{"formula": "IrCuS2", "sg": "R-3m, rhombohedral", "xc": "r2SCAN", "n-type DOS effective mass [m_0]": 1.3, "Nc at 300 K [cm⁻³]": 3.7e+19, "energy separation to the next conduction band [eV]": 1.86, "hole effective mass [m_0]": 0.80, "effective hole mass for density of states calculations [m_0]": 3.1, "valence-band effective DOS at 300 K [cm⁻³]": 1.4e+20}
{"formula": "In3MgNa3Cl8", "sg": "R-3m, rhombohedral", "xc": "r²SCAN+rVV10", "n-type DOS effective mass [m_0]": 0.63, "Nc at 300 K [cm⁻³]": 1.2e+19, "energy separation to the next conduction band [eV]": 0.53, "hole effective mass [m_0]": 1.3, "effective hole mass for density of states calculations [m_0]": 2.5, "valence-band effective DOS at 300 K [cm⁻³]": 1e+20}
{"formula": "Mo2GaLiO8", "sg": "P-1, triclinic", "xc": "r2SCAN", "n-type DOS effective mass [m_0]": 9.4, "Nc at 300 K [cm⁻³]": 7.2e+20, "energy separation to the next conduction band [eV]": 0.06, "hole effective mass [m_0]": 19, "effective hole mass for density of states calculations [m_0]": 16, "valence-band effective DOS at 300 K [cm⁻³]": 1.6e+21}
{"formula": "Ca2GeP2", "sg": "P21/c", "xc": "r2SCAN", "n-type DOS effective mass [m_0]": 1.3, "Nc at 300 K [cm⁻³]": 3.5e+19, "energy separation to the next conduction band [eV]": 0.18, "hole effective mass [m_0]": 1.5, "effective hole mass for density of states calculations [m_0]": 2.6, "valence-band effective DOS at 300 K [cm⁻³]": 1e+20}
{"formula": "BaGeO3", "sg": "P-1, triclinic", "xc": "r2SCAN", "n-type DOS effective mass [m_0]": 0.44, "Nc at 300 K [cm⁻³]": 7.3e+18, "energy separation to the next conduction band [eV]": 1.03, "hole effective mass [m_0]": 6.7, "effective hole mass for density of states calculations [m_0]": 9.3, "valence-band effective DOS at 300 K [cm⁻³]": 7.1e+20}
{"formula": "C15H12O7", "sg": "P-1, triclinic", "xc": "r²SCAN+rVV10", "n-type DOS effective mass [m_0]": 4.6, "Nc at 300 K [cm⁻³]": 2.5e+20, "energy separation to the next conduction band [eV]": 0.13, "hole effective mass [m_0]": 46, "effective hole mass for density of states calculations [m_0]": 14, "valence-band effective DOS at 300 K [cm⁻³]": 1.4e+21}
{"formula": "PuY3Li4Te8", "sg": "R-3m, rhombohedral", "xc": "r²SCAN+rVV10", "n-type DOS effective mass [m_0]": 6.0, "Nc at 300 K [cm⁻³]": 3.7e+20, "E(next same-spin CB) − E(lowest CB) [eV]": 0.00, "opposite-spin CB edge relative to the overall CB minimum [eV]": 0.46, "hole effective mass [m_0]": 0.50, "effective hole mass for density of states calculations [m_0]": 0.35}
{"formula": "Ba2SiS8O28", "sg": "P21/c, monoclinic", "xc": "r2SCAN", "n-type DOS effective mass [m_0]": 0.78, "Nc at 300 K [cm⁻³]": 1.7e+19, "energy separation to the next conduction band [eV]": 0.28, "hole effective mass [m_0]": 20, "effective hole mass for density of states calculations [m_0]": 14, "valence-band effective DOS at 300 K [cm⁻³]": 1.3e+21}
{"formula": "Nb2Co2AlSb", "sg": "I-42d", "xc": "r2SCAN", "n-type DOS effective mass [m_0]": 0.72, "Nc at 300 K [cm⁻³]": 1.5e+19, "energy separation to the next conduction band [eV]": 0.00, "hole effective mass [m_0]": 0.66, "effective hole mass for density of states calculations [m_0]": 1.1, "valence-band effective DOS at 300 K [cm⁻³]": 3e+19}
{"formula": "Rb3K5Br8", "sg": "R-3m", "xc": "r²SCAN+rVV10", "n-type DOS effective mass [m_0]": 0.38, "Nc at 300 K [cm⁻³]": 5.9e+18, "energy separation to the next conduction band [eV]": 1.07, "hole effective mass [m_0]": 3.1, "effective hole mass for density of states calculations [m_0]": 5.6, "valence-band effective DOS at 300 K [cm⁻³]": 3.3e+20}
{"formula": "ZnCuGe2O6", "sg": "C2/c, monoclinic", "xc": "r2SCAN", "n-type DOS effective mass [m_0]": 8.1, "Nc at 300 K [cm⁻³]": 5.8e+20, "E(next same-spin CB) − E(lowest CB) [eV]": 1.15, "hole effective mass [m_0]": 4.6, "effective hole mass for density of states calculations [m_0]": 5.1, "valence-band effective DOS at 300 K [cm⁻³]": 2.9e+20}
{"formula": "Tl2CaF4", "sg": "I4/mmm", "xc": "r2SCAN", "n-type DOS effective mass [m_0]": 1.5, "Nc at 300 K [cm⁻³]": 4.7e+19, "energy separation to the next conduction band [eV]": 0.48, "hole effective mass [m_0]": 2.6, "effective hole mass for density of states calculations [m_0]": 7.1, "valence-band effective DOS at 300 K [cm⁻³]": 4.7e+20}
{"formula": "NpPO4Cl", "sg": "C2/m, monoclinic", "xc": "r2SCAN", "n-type DOS effective mass [m_0]": 14, "Nc at 300 K [cm⁻³]": 1.3e+21, "E(next same-spin CB) − E(lowest CB) [eV]": 0.00, "hole effective mass [m_0]": 9.0, "effective hole mass for density of states calculations [m_0]": 12, "valence-band effective DOS at 300 K [cm⁻³]": 9.9e+20}
{"formula": "NpBi3K3Se8", "sg": "R-3m, rhombohedral", "xc": "r²SCAN+rVV10", "n-type DOS effective mass [m_0]": 6.7, "Nc at 300 K [cm⁻³]": 4.4e+20, "E(next same-spin CB) − E(lowest CB) [eV]": 0.00, "hole effective mass [m_0]": 1.5, "effective hole mass for density of states calculations [m_0]": 3.1, "valence-band effective DOS at 300 K [cm⁻³]": 1.4e+20}
{"formula": "PaGaSr2O6", "sg": "P21/c, monoclinic", "xc": "r2SCAN", "n-type DOS effective mass [m_0]": 29, "Nc at 300 K [cm⁻³]": 4e+21, "energy separation to the next conduction band [eV]": 0.00, "hole effective mass [m_0]": 1.6, "effective hole mass for density of states calculations [m_0]": 4.0, "valence-band effective DOS at 300 K [cm⁻³]": 2e+20}
{"formula": "BiRbCs2Cl6", "sg": "P21/c, monoclinic", "xc": "r²SCAN+rVV10", "n-type DOS effective mass [m_0]": 1.5, "Nc at 300 K [cm⁻³]": 4.5e+19, "energy separation to the next conduction band [eV]": 0.01, "hole effective mass [m_0]": 3.8, "effective hole mass for density of states calculations [m_0]": 4.9, "valence-band effective DOS at 300 K [cm⁻³]": 2.7e+20}
{"formula": "Bi2AuRb2Cs3", "sg": "R-3m, rhombohedral", "xc": "r²SCAN+rVV10", "n-type DOS effective mass [m_0]": 0.19, "Nc at 300 K [cm⁻³]": 2e+18, "energy separation to the next conduction band [eV]": 0.87, "hole effective mass [m_0]": 1.3, "effective hole mass for density of states calculations [m_0]": 4.5, "valence-band effective DOS at 300 K [cm⁻³]": 2.4e+20}
{"formula": "Rb2TaCl6", "sg": "I4/mmm", "xc": "r²SCAN+rVV10", "n-type DOS effective mass [m_0]": 2.8, "Nc at 300 K [cm⁻³]": 1.2e+20, "E(next same-spin CB) − E(lowest CB) [eV]": 0.05, "hole effective mass [m_0]": 43, "effective hole mass for density of states calculations [m_0]": 14, "valence-band effective DOS at 300 K [cm⁻³]": 1.3e+21}
{"formula": "EuAt2·2H2O", "sg": "C2/c, monoclinic", "xc": "r2SCAN", "n-type DOS effective mass [m_0]": 0.14, "Nc at 300 K [cm⁻³]": 1.3e+18, "E(next same-spin CB) − E(lowest CB) [eV]": 1.23, "opposite-spin CB edge relative to the overall CB minimum [eV]": 0.26, "effective hole mass for density of states calculations [m_0]": 41, "valence-band effective DOS at 300 K [cm⁻³]": 6.6e+21}
{"formula": "BaPuTiO6", "sg": "P-31c", "xc": "r2SCAN", "n-type DOS effective mass [m_0]": 10, "Nc at 300 K [cm⁻³]": 8.4e+20, "E(next same-spin CB) − E(lowest CB) [eV]": 0.00, "opposite-spin CB edge relative to the overall CB minimum [eV]": 0.66, "hole effective mass [m_0]": 4.5, "effective hole mass for density of states calculations [m_0]": 2.4}
{"formula": "VTlRb2Se4", "sg": "I-42m, tetragonal", "xc": "r²SCAN+rVV10", "n-type DOS effective mass [m_0]": 1.4, "Nc at 300 K [cm⁻³]": 4.3e+19, "energy separation to the next conduction band [eV]": 0.56, "hole effective mass [m_0]": 1.3, "effective hole mass for density of states calculations [m_0]": 5.2, "valence-band effective DOS at 300 K [cm⁻³]": 2.9e+20}
{"formula": "SrCu4TiO(PO4)4", "sg": "P4212", "xc": "r2SCAN", "n-type DOS effective mass [m_0]": 11, "Nc at 300 K [cm⁻³]": 8.6e+20, "E(next same-spin CB) − E(lowest CB) [eV]": 0.00, "hole effective mass [m_0]": 30, "effective hole mass for density of states calculations [m_0]": 19, "valence-band effective DOS at 300 K [cm⁻³]": 2.1e+21}
{"formula": "VHfBr6", "sg": "P-31m, trigonal", "xc": "r²SCAN+U+rVV10", "n-type DOS effective mass [m_0]": 4.1, "Nc at 300 K [cm⁻³]": 2.1e+20, "E(next same-spin CB) − E(lowest CB) [eV]": 0.44, "hole effective mass [m_0]": 28, "effective hole mass for density of states calculations [m_0]": 19, "valence-band effective DOS at 300 K [cm⁻³]": 2e+21}
{"formula": "BeO", "sg": "P42/mnm, tetragonal", "xc": "r2SCAN", "n-type DOS effective mass [m_0]": 0.58, "Nc at 300 K [cm⁻³]": 1.1e+19, "energy separation to the next conduction band [eV]": 3.45, "hole effective mass [m_0]": 1.7, "effective hole mass for density of states calculations [m_0]": 3.6, "valence-band effective DOS at 300 K [cm⁻³]": 1.7e+20}
{"formula": "ZrPbSiO5", "sg": "C2/c, monoclinic", "xc": "r2SCAN", "n-type DOS effective mass [m_0]": 4.1, "Nc at 300 K [cm⁻³]": 2.1e+20, "energy separation to the next conduction band [eV]": 0.27, "hole effective mass [m_0]": 1.3, "effective hole mass for density of states calculations [m_0]": 1.5, "valence-band effective DOS at 300 K [cm⁻³]": 4.6e+19}
{"formula": "InCs3Se3", "sg": "C2/m, monoclinic", "xc": "r²SCAN+rVV10", "n-type DOS effective mass [m_0]": 0.32, "Nc at 300 K [cm⁻³]": 4.5e+18, "energy separation to the next conduction band [eV]": 0.74, "hole effective mass [m_0]": 5.8, "effective hole mass for density of states calculations [m_0]": 7.6, "valence-band effective DOS at 300 K [cm⁻³]": 5.2e+20}
{"formula": "UCs2Br4F2", "sg": "C2/m, monoclinic", "xc": "r²SCAN+U", "n-type DOS effective mass [m_0]": 24, "Nc at 300 K [cm⁻³]": 3e+21, "E(next same-spin CB) − E(lowest CB) [eV]": 0.00, "opposite-spin CB edge relative to the overall CB minimum [eV]": 0.64, "hole effective mass [m_0]": 6.8, "effective hole mass for density of states calculations [m_0]": 3.2}
{"formula": "Bi2Yb2RbCs", "sg": "P4mm, tetragonal", "xc": "r²SCAN+rVV10", "n-type DOS effective mass [m_0]": 0.54, "Nc at 300 K [cm⁻³]": 9.9e+18, "energy separation to the next conduction band [eV]": 0.24, "VB1–VB2 splitting [eV]": 0.00}
{"formula": "TcAgNaCl6", "sg": "P-31c, trigonal", "xc": "r2SCAN", "n-type DOS effective mass [m_0]": 4.2, "Nc at 300 K [cm⁻³]": 2.2e+20, "E(next same-spin CB) − E(lowest CB) [eV]": 0.00, "hole effective mass [m_0]": 4.1, "effective hole mass for density of states calculations [m_0]": 4.9, "valence-band effective DOS at 300 K [cm⁻³]": 2.7e+20}
{"formula": "USrK2Se4", "sg": "P2/m, monoclinic", "xc": "r²SCAN+rVV10", "n-type DOS effective mass [m_0]": 2.8, "Nc at 300 K [cm⁻³]": 1.2e+20, "E(next same-spin CB) − E(lowest CB) [eV]": 0.19, "opposite-spin CB edge relative to the overall CB minimum [eV]": 0.96, "hole effective mass [m_0]": 2.1, "effective hole mass for density of states calculations [m_0]": 2.3}
{"formula": "Ag2NaK3Sb2", "sg": "Pm, monoclinic", "xc": "r²SCAN+rVV10", "n-type DOS effective mass [m_0]": 0.47, "Nc at 300 K [cm⁻³]": 8.1e+18, "energy separation to the next conduction band [eV]": 0.28, "hole effective mass [m_0]": 1.6, "effective hole mass for density of states calculations [m_0]": 1.5, "valence-band effective DOS at 300 K [cm⁻³]": 4.7e+19}
{"formula": "Np3S5", "sg": "Pnma", "xc": "r2SCAN", "n-type DOS effective mass [m_0]": 3.7, "Nc at 300 K [cm⁻³]": 1.8e+20, "E(next same-spin CB) − E(lowest CB) [eV]": 0.00, "opposite-spin CB edge relative to the overall CB minimum [eV]": 0.64, "hole effective mass [m_0]": 2.1, "effective hole mass for density of states calculations [m_0]": 2.9}